Calculated properties

We ran r2SCAN+rVV10 on a gain peak (mostly the symmetric C-H stretch of CH3 bonded to N) in the infrared difference spectrum (after less before, reacting groups only, field normal to the surface, 20 cm-1 line width) of the step B-O-H* + Hf(NMe2)4 → B-O-Hf(NMe2)3* + HNMe2 (earlier: BCl3 binds at O-H and loses Cl as HCl, then H2O replaces the grafted group's Cl with OH, releasing HCl (twice)) on α-cristobalite SiO2(101) with 4.9 single silanols per nm² (1.6 nm² cell) (remark: such values missed their lab check in r2SCAN+rVV10; the product may have lower forms) and found that its harmonic wavenumber is 2938 cm-1.